Computed values

With hybrid DFT (HSE06), we obtain for a MoSi4Ti(100) slab [C2/m] (slab thickness = 13.5 Å) a work function of 4.5 eV. Calculations on a NNi2Si2Sr(100) slab [I4/mmm] (slab thickness = 9.5 Å) with vdW-DF2 yield a work function of 3.9 eV.